[r2SCAN+SOC] In11CdSc2Y2 [I4mm], middle dopant–dopant configuration: density of states within about 0.4 eV of the Fermi energy = 0.400 states/eV per atom
[PBEsol] Ca3MgS3O [Amm2]: V/N = 20.4 A^3/atom
[PBEsol] SrTiO3 (strontium titanium trioxide) [P2_1/m], (010) face, 5.8 Å slab: γ_surf = 0.84 J/m2
[r2SCAN+D3(BJ)] Be2H3BO5 [P1], sheet, 1 monolayer (remark: doubtful): IP = 4.56 eV
[SCAN+rVV10] AlV2 [I4/mmm], neutral vacancy on the vanadium sublattice (v_V), 27-atom simulation cell: density of states within about 0.4 eV of the Fermi energy = 0.881 states/eV per atom
[r²SCAN] GaCuLa [P31m], Pt substituting for Cu (PtCu) (next to 3 Ga and 6 La), 1 in every 18 substituted: density of states within about 0.4 eV of the Fermi energy = 0.529 states/eV per atom
[PBEsol] HgBa2O2Br2 [C2/m], Te substituting for Br (TeBr), 1 in every 8 substituted: net μ_spin per cell = 1 μB, max. atomic spin moment ms = 0.511 μB
[HSE06] Pd9Nb2Y [I4/mmm], Zn substituting for Pd (ZnPd) (site 1 of 4), 1 in every 18 substituted: density of states within about 0.4 eV of the Fermi energy = 0.323 states/eV per atom
[mBEEF] SrO2 (strontium dioxide) [C2/c], (010) face, 3.8 Å slab: IP = 4.92 eV
[N12] CaPd2InGa, (100) film, about 9 Å thick (on the ordered crystal's own axes), with Si for the outermost Ga: E_vac − EF = 3.54 eV
[PBEsol] GaIn2P2Sb [I-4m2]: stiffness matrix element C44 = 34.07 GPa, ν_VRH = 0.297, estimated Vickers hardness (empirical correlation) = 4.260 GPa, longitudinal acoustic velocity (polycrystalline average) = 4.381 km/s, polycrystalline transverse sound velocity = 2.353 km/s, Debye characteristic temperature from elastic data = 263.3 K
[HSE06] Al6Ni [R-3] (remark: doubtful: it includes the strain energy of another functional's geometry): formation energy per atom = -0.13 eV per atom
[rMS-RPBEl] GaAl3Ag4S8 [C2] (remark: doubtful: it includes the strain energy of another functional's geometry): alloy formation enthalpy from the I-42d parent compounds AgGaS2 and AgAlS2 = 0.790 meV/atom
[PET-OMat-S (machine-learned potential)] RbCsTe3 [Cmc2_1]: VRH shear modulus G = 5.45 GPa, Hill-averaged Young's modulus = 13.95 GPa, ν_VRH = 0.281, longitudinal acoustic velocity (polycrystalline average) = 2.027 km/s, polycrystalline transverse sound velocity = 1.119 km/s, Debye characteristic temperature from elastic data = 103.7 K
[PBEsol+D3] Hg4ZnSe2Te3 [Imm2], (100) surface, 4.4 Å film (remark: doubtful: it includes the strain energy of another functional's geometry): γ_surf = 0.41 J/m2
[SevenNet-0 (machine-learned potential)] RuCo2Ti3Si3 [Amm2]: VRH shear modulus G = 47.13 GPa, Hill-averaged Young's modulus = 130.4 GPa, maximum phonon frequency at Γ (simulation cell) = 403.5 1/cm, ν_VRH = 0.384, longitudinal acoustic velocity (polycrystalline average) = 6.383 km/s, polycrystalline transverse sound velocity = 2.775 km/s
[r2SCAN+SOC] SnIn2Pd4Ca [R-3m], neutral antisite In on the Pd sublattice (InPd) (14-fold site), 32-atom simulation cell: density of states within about 0.4 eV of the Fermi energy = 0.345 states/eV per atom
[r2SCAN+rVV10] GaAu2Mn [Fm-3m], Ge substituting for Ga (GeGa), 1 in every 8 substituted: substitution energy = 0.75 eV
[r2SCAN+SOC] MoSi2-type Au2Al [I4/mmm], (101) surface, 15.6 Å film: E_vac − EF = 4.82 eV
[MACE-MPA-0 (machine-learned potential)] In2AuPd2 [P4/mbm]: stiffness matrix element C11 = 86.61 GPa, stiffness matrix element C12 = 135.1 GPa, stiffness matrix element C13 = 86.01 GPa, stiffness matrix element C33 = 93.66 GPa, stiffness matrix element C44 = 41.90 GPa
[EAM (force field)] Mo3Ta5 [C2/m] (remark: without LO-TO splitting): highest-frequency Γ mode without LO–TO splitting = 220 1/cm
[PET-OMat-S (machine-learned potential)] Pd3PtTe8 [P-3m1], (10-10) face, 10.5 Å slab: γ_surf = 0.35 J/m2
[PBEsol] HgCd2Se2Te [P3m1], (11-20) face, 8.8 Å slab: IP = 5.36 eV
[HSE06] La5CSe4 [I4], neutral interstitial La (La_i), 40-atom simulation cell: density of states within about 0.4 eV of the Fermi energy = 0.373 states/eV per atom
[GW (G0W0 from r2SCAN)] ZnBeTe2 [Cm]: computed electronic band gap = 2.78 eV
[SOGGA] Mg2HgZn2Se5 [Cm], neutral Zn vacancy (site 1 of 2), 30-atom cell (remark: doubtful: the moment doesn't fit the electron count, so bands are partly filled on this k-mesh): net μ_spin per cell = 1.555 μB, max. atomic spin moment ms = 0.192 μB
[DD-RSH-CAM] beta-CdUO4: computed largest spacing between adjacent energy levels near the Fermi level = 5.270 eV, computed energy of the lowest unoccupied state relative to the highest occupied state = 5.270 eV
[MS1] LaTaO4 (lanthanum orthotantalate) [P2/c]: computed electronic band gap = 4.30 eV
[rev-vdW-DF2] ordered CuBr0.5Cl1.5 [Pm]: magnetization M = 0.14 Bohr magnetons per atom
[PBEsol+DMFT] MnMg5S6 [C2/m], Se substituting for S (SeS) (site 1 of 2), x_Se = 16.7%: long-time d-shell moment in the paramagnet (maximum over sites) = 4.801 μB, largest instantaneous d-electron local moment = 4.822 μB
[HSE06] TlNa3I4 [Cmmm] (remark: doubtful: it includes the strain energy of another functional's geometry): formation energy per atom = -1.28 eV per atom
[HSE06] PdNiBaP4 [I-4m2]: alloy formation enthalpy from the I4/mmm parent compounds BaPd2P4 and BaNi2P4 = 19.17 meV/atom